DFT results

| Crystal | Symmetry | Case | Method | net magnetic moment μ [μ_B/atom] |
|---|---|---|---|---|
| PtCo3Fe4 | Cmmm | under uniaxial strain of +2% in the [010] direction | DFT (PBEsol) | 2.0 |
| Mn2Te3 | R-3c | biaxially strained by +1.6% in the (0001) plane | HSE06 hybrid DFT | 0.0 |